Calculated properties

ωB97X-D3(BJ) run on gaseous WH5, name: tungsten pentahydride finished: shortest W-H distance (center to ligand) = 1.671 Å, longest W-H distance (center to ligand) = 1.726 Å, smallest H-W-H angle = 61 degrees, largest H-W-H angle = 122 degrees